Relaxed structures from a DFT study of N on O's site next to Si on Hf's site in HfZrO4 (Pc); polar orthorhombic phase, Hf and Zr in alternate (001) planes, at a 4-fold site of O

They can include metastable forms, forms that only their symmetry keeps from distorting, and reference structures, such as a clean host or a free molecule. Many lattices were held, and may come from another functional. Learned potentials proposed many of the starting structures, and made any amorphous part.

A supercell with the defect (15 Hf, 1 N, 63 O, 1 Si and 16 Zr atoms, charge +2, net moment 1 μB), relaxed in r2SCAN:
96
Lattice="10.5309 0 -0.0159 -0.0154 5.0511 10.1562 5.2654 -10.1022 -0.008" pbc="T T T"
Hf 8.051 -6.251 -0.006
Hf 13.345 -6.24 -0.009
Hf 10.692 -3.86 0.009
Hf 8.06 -1.179 0.003
O 6.654 -5.24 1.188
O 11.94 -5.238 1.239
O 1.426 -0.181 1.23
O 6.675 -0.176 1.248
O 4.038 -4.838 1.254
O 4.036 0.202 1.25
O 9.33 0.207 1.257
O 9.286 -4.79 1.401
O 5.965 -2.841 1.724
O 11.225 -7.95 1.777
O 5.981 -7.924 1.801
O 8.61 -7.234 1.774
O 13.832 -7.217 1.786
O 11.232 -2.846 1.767
O 3.337 -2.155 1.785
O 8.569 -2.13 1.812
Zr 10.429 -6.231 2.427
Zr 5.081 -6.227 2.516
Zr 7.598 -3.826 2.481
Zr 12.983 -3.836 2.525
Zr 10.364 -1.176 2.518
Zr 5.097 -1.149 2.511
Zr 2.473 1.19 2.491
Zr 7.75 1.173 2.522
O 6.341 -5.095 3.669
O 11.596 -5.138 3.797
O 3.75 -4.877 3.829
O 6.508 -0.21 3.81
O 1.23 -0.107 3.814
O 9.118 0.158 3.831
O 3.883 0.279 3.825
O 12.367 -7.878 4.307
O 15.044 -7.265 4.329
O 9.841 -7.126 4.295
N 8.985 -6.054 4.309
O 7.198 -2.895 4.346
O 12.457 -2.783 4.339
O 9.767 -2.298 4.291
O 4.552 -2.168 4.314
O 7.142 -7.804 4.534
Hf 5.395 -3.877 5.022
Hf 13.328 -6.248 5.073
Hf 8.076 -1.206 5.06
Hf 2.829 -1.122 5.073
Hf 5.486 1.101 5.108
Hf 10.657 1.165 5.089
Hf 10.802 -3.781 5.191
Si 7.715 -6.585 5.468
O 6.766 -5.417 6.159
O 12.02 -5.202 6.338
O 14.645 -4.901 6.328
O 6.675 -0.193 6.306
O 11.96 -0.191 6.335
O 9.403 -4.746 6.38
O 4.07 0.178 6.358
O 9.31 0.186 6.355
O 5.995 -2.969 6.845
O 3.37 -2.192 6.837
O 5.947 2.196 6.84
O 3.276 2.88 6.759
O 11.299 -2.82 6.928
O 8.6 -2.15 6.888
O 0.684 2.143 6.923
O 8.579 2.858 6.866
Zr 7.786 -3.89 7.548
Zr 15.611 -6.274 7.621
Zr 10.394 -6.188 7.587
Zr 13.068 -3.857 7.636
Zr 5.124 -1.252 7.606
Zr 10.362 -1.158 7.646
Zr 7.725 1.18 7.631
Zr 2.463 1.127 7.657
O 6.503 -5.241 8.815
O 6.469 -0.189 8.848
O 11.748 -5.24 8.871
O 9.12 -4.868 8.884
O 14.393 -4.883 8.896
O 11.752 -0.178 8.895
O 3.848 0.14 8.887
O 9.103 0.197 8.946
O 4.48 2.823 9.33
O 7.172 -2.859 9.392
O 12.444 -2.871 9.437
O 4.53 -2.223 9.414
O 1.874 2.189 9.428
O 7.139 2.197 9.413
O 9.773 2.854 9.433
O 9.814 -2.168 9.453
Hf 5.45 -3.897 10.128
Hf 10.696 -3.877 10.125
Hf 5.397 1.153 10.094
Hf 2.795 3.87 10.129

A supercell with the defect (15 Hf, 1 N, 63 O, 1 Si and 16 Zr atoms, charge +2, net moment 1 μB), relaxed in HSE06:
96
Lattice="10.5309 0 -0.0159 -0.0154 5.0511 10.1562 5.2654 -10.1022 -0.008" pbc="T T T"
Hf 8.047 -6.26 0.002
Hf 13.342 -6.245 0.001
Hf 10.688 -3.852 0.019
Hf 8.059 -1.181 0.011
O 6.659 -5.228 1.184
O 11.943 -5.229 1.245
O 1.437 -0.168 1.232
O 4.044 -4.85 1.259
O 6.685 -0.165 1.255
O 4.045 0.193 1.261
O 9.34 0.198 1.264
O 9.288 -4.796 1.412
O 5.97 -2.825 1.708
O 5.996 -7.908 1.79
O 11.239 -7.932 1.765
O 8.621 -7.249 1.761
O 13.847 -7.233 1.773
O 11.241 -2.83 1.758
O 3.345 -2.169 1.777
O 8.579 -2.14 1.8
Zr 10.426 -6.227 2.433
Zr 5.077 -6.228 2.523
Zr 7.583 -3.815 2.47
Zr 12.976 -3.835 2.536
Zr 10.36 -1.176 2.529
Zr 5.093 -1.15 2.52
Zr 2.472 1.187 2.494
Zr 7.746 1.177 2.531
O 6.321 -5.071 3.656
O 11.565 -5.114 3.791
O 3.73 -4.892 3.83
O 6.496 -0.197 3.811
O 1.217 -0.095 3.811
O 9.106 0.149 3.833
O 3.87 0.266 3.829
O 12.363 -7.867 4.296
O 15.041 -7.274 4.316
O 9.832 -7.142 4.279
N 8.988 -6.09 4.307
O 7.192 -2.88 4.321
O 12.453 -2.772 4.328
O 9.768 -2.298 4.288
O 4.546 -2.178 4.301
O 7.133 -7.799 4.53
Hf 5.397 -3.87 5.026
Hf 13.336 -6.259 5.089
Hf 8.078 -1.212 5.067
Hf 2.83 -1.127 5.084
Hf 5.492 1.1 5.123
Hf 10.658 1.169 5.097
Hf 10.804 -3.769 5.207
Si 7.716 -6.598 5.478
O 6.789 -5.411 6.159
O 12.035 -5.186 6.34
O 14.665 -4.913 6.332
O 6.69 -0.179 6.311
O 11.972 -0.178 6.339
O 9.421 -4.75 6.398
O 4.085 0.163 6.365
O 9.322 0.18 6.366
O 6.017 -2.953 6.829
O 3.388 -2.209 6.827
O 5.961 2.213 6.83
O 3.285 2.862 6.756
O 11.318 -2.798 6.922
O 8.617 -2.165 6.873
O 0.7 2.162 6.91
O 8.594 2.845 6.86
Zr 15.612 -6.276 7.629
Zr 10.393 -6.185 7.597
Zr 7.793 -3.892 7.554
Zr 13.067 -3.852 7.646
Zr 5.124 -1.258 7.614
Zr 7.724 1.184 7.645
Zr 10.357 -1.158 7.655
Zr 2.458 1.126 7.667
O 6.49 -5.228 8.813
O 6.452 -0.175 8.844
O 11.735 -5.227 8.872
O 9.106 -4.881 8.892
O 14.381 -4.892 8.898
O 11.735 -0.164 8.897
O 3.833 0.129 8.89
O 9.088 0.184 8.952
O 4.471 2.814 9.317
O 12.437 -2.862 9.425
O 7.163 -2.848 9.375
O 4.522 -2.234 9.398
O 9.804 -2.18 9.437
O 1.862 2.198 9.417
O 7.13 2.207 9.402
O 9.762 2.843 9.419
Hf 5.449 -3.892 10.135
Hf 10.695 -3.871 10.136
Hf 5.39 1.155 10.096
Hf 2.794 3.861 10.139

A supercell with the defect (15 Hf, 1 N, 63 O, 1 Si and 16 Zr atoms, charge +2, net moment 1 μB), relaxed in PBEsol:
96
Lattice="10.5309 0 -0.0159 -0.0154 5.0511 10.1562 5.2654 -10.1022 -0.008" pbc="T T T"
Hf 8.051 -6.25 -0.007
Hf 13.344 -6.24 -0.01
Hf 10.69 -3.86 0.005
Hf 8.06 -1.178 0.002
O 6.647 -5.24 1.193
O 11.937 -5.234 1.243
O 1.423 -0.181 1.237
O 4.035 -4.837 1.26
O 6.673 -0.174 1.256
O 4.033 0.205 1.257
O 9.328 0.208 1.262
O 9.28 -4.788 1.4
O 5.963 -2.835 1.717
O 5.984 -7.92 1.798
O 11.229 -7.944 1.775
O 8.615 -7.235 1.774
O 13.835 -7.218 1.785
O 11.234 -2.845 1.767
O 3.338 -2.156 1.786
O 8.574 -2.131 1.81
Zr 10.425 -6.222 2.425
Zr 5.079 -6.223 2.515
Zr 7.587 -3.822 2.471
Zr 12.98 -3.838 2.523
Zr 10.362 -1.173 2.517
Zr 5.091 -1.143 2.511
Zr 2.47 1.189 2.49
Zr 7.746 1.173 2.521
O 6.35 -5.101 3.675
O 11.609 -5.146 3.799
O 3.757 -4.873 3.829
O 6.508 -0.212 3.813
O 1.23 -0.11 3.816
O 9.118 0.159 3.831
O 3.882 0.279 3.826
O 12.373 -7.886 4.308
O 15.047 -7.26 4.323
O 9.855 -7.129 4.291
N 9.016 -6.056 4.314
O 7.196 -2.894 4.333
O 12.458 -2.792 4.337
O 9.771 -2.292 4.29
O 4.551 -2.163 4.31
O 7.147 -7.813 4.52
Hf 5.395 -3.875 5.019
Hf 13.329 -6.247 5.069
Hf 8.078 -1.207 5.057
Hf 2.827 -1.123 5.07
Hf 5.49 1.097 5.111
Hf 10.658 1.166 5.085
Hf 10.798 -3.788 5.188
Si 7.716 -6.578 5.463
O 6.761 -5.402 6.172
O 12.015 -5.206 6.346
O 14.641 -4.898 6.333
O 6.674 -0.194 6.314
O 11.955 -0.192 6.341
O 9.398 -4.751 6.39
O 4.068 0.175 6.364
O 9.31 0.188 6.361
O 5.996 -2.962 6.842
O 3.369 -2.195 6.836
O 5.95 2.198 6.842
O 3.283 2.873 6.763
O 11.299 -2.822 6.924
O 8.604 -2.155 6.883
O 0.694 2.156 6.909
O 8.584 2.856 6.863
Zr 7.78 -3.891 7.55
Zr 15.607 -6.27 7.617
Zr 10.39 -6.189 7.592
Zr 13.061 -3.86 7.632
Zr 5.117 -1.252 7.606
Zr 10.358 -1.158 7.641
Zr 7.723 1.179 7.628
Zr 2.456 1.125 7.652
O 6.498 -5.241 8.82
O 6.467 -0.19 8.85
O 11.745 -5.24 8.876
O 9.116 -4.866 8.889
O 14.39 -4.881 8.898
O 11.747 -0.178 8.896
O 3.845 0.143 8.888
O 9.1 0.197 8.945
O 4.48 2.828 9.329
O 7.172 -2.861 9.387
O 12.443 -2.873 9.43
O 4.529 -2.219 9.409
O 9.812 -2.165 9.447
O 1.872 2.188 9.42
O 7.14 2.194 9.409
O 9.772 2.856 9.424
Hf 5.449 -3.896 10.127
Hf 10.696 -3.874 10.125
Hf 5.396 1.151 10.089
Hf 2.793 3.869 10.129

A supercell with the defect (15 Hf, 1 N, 63 O, 1 Si and 16 Zr atoms, charge +2, net moment 1 μB), relaxed in RPBE:
96
Lattice="10.5309 0 -0.0159 -0.0154 5.0511 10.1562 5.2654 -10.1022 -0.008" pbc="T T T"
Hf 13.348 -6.24 -0.019
Hf 10.694 -3.861 -0.002
Hf 8.061 -1.179 -0.006
O 6.645 -5.252 1.196
O 11.931 -5.246 1.233
O 1.411 -0.194 1.231
O 6.66 -0.189 1.245
O 4.023 0.212 1.244
O 4.028 -4.828 1.252
O 9.314 0.218 1.251
O 9.278 -4.779 1.403
O 11.212 -7.962 1.793
O 5.968 -7.936 1.82
O 8.6 -7.225 1.789
O 13.821 -7.205 1.808
O 5.958 -2.856 1.751
O 11.226 -2.856 1.783
O 3.328 -2.145 1.805
O 8.56 -2.124 1.83
Zr 10.424 -6.231 2.416
Zr 5.087 -6.222 2.51
Zr 7.607 -3.838 2.487
Zr 12.983 -3.842 2.512
Zr 10.361 -1.171 2.504
Zr 5.093 -1.147 2.503
Zr 2.47 1.189 2.484
Zr 7.747 1.169 2.51
O 6.379 -5.137 3.687
O 11.621 -5.162 3.788
O 3.774 -4.86 3.816
O 6.518 -0.228 3.803
O 1.24 -0.125 3.809
O 9.127 0.174 3.82
O 3.89 0.294 3.814
O 12.38 -7.898 4.319
O 15.059 -7.243 4.342
O 9.856 -7.1 4.307
N 9 -6.018 4.305
O 9.778 -2.284 4.292
O 4.572 -2.148 4.332
O 7.225 -2.929 4.369
O 12.473 -2.814 4.355
O 7.16 -7.818 4.531
Hf 5.399 -3.883 5.014
Hf 13.325 -6.241 5.054
Hf 8.077 -1.204 5.05
Hf 2.824 -1.126 5.061
Hf 5.482 1.099 5.099
Hf 10.659 1.167 5.078
Hf 10.787 -3.798 5.171
Si 7.715 -6.565 5.452
O 6.739 -5.418 6.172
O 11.993 -5.224 6.335
O 14.621 -4.887 6.323
O 6.657 -0.207 6.306
O 11.941 -0.207 6.331
O 9.294 0.196 6.349
O 9.368 -4.747 6.363
O 4.05 0.19 6.354
O 3.27 2.891 6.765
O 5.975 -2.977 6.865
O 11.272 -2.843 6.937
O 3.349 -2.179 6.861
O 8.585 -2.138 6.908
O 11.202 2.132 6.923
O 5.931 2.182 6.858
O 8.565 2.871 6.881
Zr 7.775 -3.888 7.542
Zr 15.605 -6.267 7.606
Zr 10.386 -6.187 7.575
Zr 13.056 -3.866 7.62
Zr 5.115 -1.246 7.597
Zr 10.359 -1.156 7.633
Zr 2.458 1.124 7.64
Zr 7.721 1.177 7.62
O 6.51 -5.256 8.81
O 6.479 -0.206 8.845
O 11.755 -5.257 8.862
O 9.127 -4.851 8.87
O 14.4 -4.867 8.884
O 11.761 -0.194 8.885
O 3.857 0.158 8.876
O 9.112 0.214 8.935
O 4.499 2.846 9.345
O 7.191 -2.879 9.407
O 12.461 -2.892 9.445
O 4.551 -2.198 9.432
O 1.894 2.169 9.436
O 7.157 2.177 9.426
O 9.793 2.877 9.444
O 9.832 -2.144 9.469
Hf 5.449 -3.897 10.119
Hf 10.695 -3.879 10.113
Hf 8.037 -1.195 10.141
Hf 5.401 1.153 10.089
Hf 2.793 3.873 10.119
